{"compound": "NbMoSSe3", "space_group": "P3m1, no. 156", "system": "Mo-site Fe (FeMo) (next to 6 Se), 1 out of 6", "method": "r2SCAN+rVV10", "a [Å]": 3.356, "lattice constant c [Å]": 25.39, "average distance from the impurity site to the 6 nearest atoms [Å]": 2.467, "lattice volume change on a per-atom basis [%]": -0.701}
{"compound": "C5Si", "space_group": "P3m1, no. 156", "system": "neutral C vacancy defect (VC) (site 2 of 5), +0.75% equibiaxial strain in (0001) ∥ cubic {111}, supercell size: 54 atoms", "method": "HSE06@PBE", "calculated maximum gap around the Fermi energy [eV]": 1.058, "calculated energy separation between the highest filled and lowest empty states [eV]": 1.058}
{"compound": "Mo2Pt4NiSi5", "space_group": "Pm", "method": "DFT-LDA", "calculated band gap [eV]": 0.00}
{"compound": "Si3Ge5", "space_group": "P-43m, no. 215", "method": "GFN1-xTB (tight binding)", "volume [Å^3/atom]": 23.4}
{"compound": "WMo3O12", "space_group": "Amm2", "method": "r2SCAN+rVV10", "hole effective mass (harmonic mean over directions) [m0]": 1.763}
{"compound": "MgZnO2", "space_group": "P3m1, no. 156", "method": "SevenNet-l3i5 (machine-learned potential)", "volume [Å^3/atom]": 12.3}
{"compound": "GaAlAsSb", "space_group": "Pmm2, no. 25", "method": "DFT (PBEsol)", "a [Å]": 4.179, "unit-cell parameter b [Å]": 4.180, "lattice constant c [Å]": 5.905}
{"compound": "YScSi2O7", "space_group": "C2", "system": "neutral O interstitial, 33-atom cell", "method": "DFT (PBE)", "largest displacement of a host atom [Å]": 0.909}
{"compound": "NiCu3", "space_group": "C2/m, no. 12", "system": "(010)-oriented surface, 5.0 Å thick", "method": "MACE-MPA-0 (machine-learned potential)", "γ_surf [J/m2]": 1.71}
{"compound": "LiZnP", "system": "thin film exposing the (110) face, thickness of about 14 Å, with substitution of the outermost Li by In", "method": "PW91", "EA [eV]": 3.09}
{"compound": "CoAl6", "space_group": "C2/m, no. 12", "system": "(001)-oriented surface, 19.0 Å thick", "method": "r2SCAN meta-GGA", "electron work function [eV]": 4.05}
{"compound": "MoNbTe4", "space_group": "P-6m2, no. 187", "system": "Mo-site vanadium, 1 out of 4", "method": "rev-vdW-DF2", "a [Å]": 3.612, "lattice constant c [Å]": 13.70, "average distance from the impurity site to the 6 nearest atoms [Å]": 2.701, "lattice volume change on a per-atom basis [%]": -0.317}
{"compound": "GaAlO3", "space_group": "P-1, no. 2", "system": "Al-site Pb (PbAl), 1 out of 6", "method": "r2SCAN meta-GGA", "total magnetic moment per cell [Bohr magnetons]": 0.987, "maximum local spin moment [Bohr magnetons]": 0.245}
{"compound": "Cs2InAlBr2Cl4", "space_group": "I4/mmm, no. 139", "method": "DFT (PBEsol)", "volume [Å^3/atom]": 31.4}
{"compound": "SnGe2SiO8", "space_group": "P2", "system": "neutral Ge vacancy (site 2 of 2), 24-atom cell, from the pure elements", "method": "PBE+D3", "remark": "doubtful: it includes the strain energy of another functional's geometry", "ΔEf [eV]": 10.14}
{"compound": "TaWSe4", "space_group": "P-6m2, no. 187", "system": "Ta-site Nb (NbTa), 1 out of 4", "method": "RPBE", "remark": "doubtful: it includes the strain energy of another functional's geometry", "substitution energy E_sub [eV]": -0.17}
{"compound": "TlGaTe2", "space_group": "I4/mcm, no. 140", "system": "(100)-oriented surface, 4.2 Å thick", "method": "DFT (PBEsol)", "EA [eV]": 4.36}
{"compound": "NbSnPtS6", "system": "two-dimensional (2D) nanosheet", "method": "SCAN", "remark": "doubtful: it includes the strain energy of another functional's geometry", "enthalpy of formation [eV/atom]": -0.65}
{"compound": "CsRbCl2", "space_group": "P4/mmm, no. 123", "system": "(110)-oriented surface, 6.7 Å thick", "method": "DFT (PBEsol)", "ionization potential (IP) [eV]": 5.75}
{"compound": "Ag3AsSe4", "space_group": "I-42m, no. 121", "system": "Ag-site Hg (HgAg) (site 1 of 2), 1 out of 12", "method": "r2SCAN meta-GGA", "calculated maximum gap around the Fermi energy [eV]": 0.509, "calculated energy separation between the highest filled and lowest empty states [eV]": 0.000}
{"compound": "Ta2NbP3", "space_group": "P-62m, no. 189", "system": "(10-10)-oriented surface, 9.9 Å thick", "method": "r2SCAN meta-GGA", "γ_surf [J/m2]": 2.66}
{"compound": "HfVTi2Si8", "space_group": "Cm, no. 8", "method": "revPBE", "remark": "doubtful: it includes the strain energy of another functional's geometry", "enthalpy of formation [eV/atom]": -0.43}
{"compound": "Sr2NiMoO6", "space_group": "I4/m", "system": "N substituting for O (4-fold site), 8.33% N", "method": "PW91", "total magnetic moment per cell [Bohr magnetons]": 3, "maximum local spin moment [Bohr magnetons]": 1.501}
{"compound": "NbW2MoS8", "space_group": "P-6m2, no. 187", "system": "neutral S antisite on the W site (SW), supercell size: 36 atoms", "method": "r2SCAN+rVV10", "density of states within about 0.4 eV of the Fermi energy [states/eV per atom]": 0.276}